At the r2SCAN level, an O atom (bonded to 4 Zn; 3.70 Å from the defect) at an O vacancy holding two H (charge +2; as one H on metal and a hydroxyl; the missing O was bonded to 1 In, 1 Ga and 2 Zn; nearest metals Ga at 1.8 Å, Zn at 2.1 Å, In at 2.3 Å, Zn at 2.5 Å and Zn at 3.3 Å) in a-InGaZnO4 (cooling rate 270 K/ps) (remark: not checked against measurements; a learned potential made the glass; without the cell's charged background, about 0.2 eV higher per unit of positive charge; with the core hole its sign may differ) shows an O 1s XPS binding energy shift (initial-state approximation) referenced to the mean of all O sites in the defect-free film of -0.07 eV and an initial-state O 1s core-level binding energy shift relative to the same atom in the defect-free structure of 0.20 eV.